Computed values

At the PET-MAD-S 1.6 (machine-learned potential) level, the (110) chalcopyrite copper gallium diselenide surface (d_slab = 7.9 Å) shows a surface energy σ of 0.4 J m⁻².

According to PBEsol, Mg substituting for Tl in TlCl [Fm-3m] (1 in 16) (remark: doubtful) has a total magnetic moment per cell of 0.300 Bohr magnetons and a max. atomic spin moment ms of 0.010 Bohr magnetons.

At the HSE06 level, the (010) Ag₂HgGeSSe₃ surface [Cm, No. 8] (d_slab = 8.3 Å) shows a theoretical bandgap energy of 2.2 eV.

At the PBEsol level, FeSi-type ruthenium monosilicide (remark: doubtful: the gap is so narrow that the bands may be inverted) shows an electron effective mass of 0.93 m_0.

According to r2SCAN, Hf₂Ti₃Ge₄ [P2₁/c, No. 14] has a theoretical bandgap energy of 0.0 eV.

According to r2SCAN, a manganese atom occupying a germanium lattice site in dinickel germanide (Ni₂Ge) [P6₃/mmc, No. 194] (with 8.33% manganese) has a density of electronic states g(E) within roughly 0.4 eV on either side of the Fermi level of 0.547 states/eV per atom, a spin polarization ratio near the Fermi energy of -3.91 %, a total magnetic moment per cell of 5.472 Bohr magnetons and a max. atomic spin moment ms of 3.844 Bohr magnetons.

At the r2SCAN level, a lead atom occupying a bismuth lattice site (site 2 of 2) in CsBi₂Br₇ [P1̄, No. 2] (on 1 of 8 sublattice sites) shows a substitution energy of 0.7 eV.

At the r2SCAN level, the (100) Na₂ZnPH surface [P2₁/m, No. 11] (d_slab = 12.0 Å) shows an E_vac − E_VBM of 2.2 eV.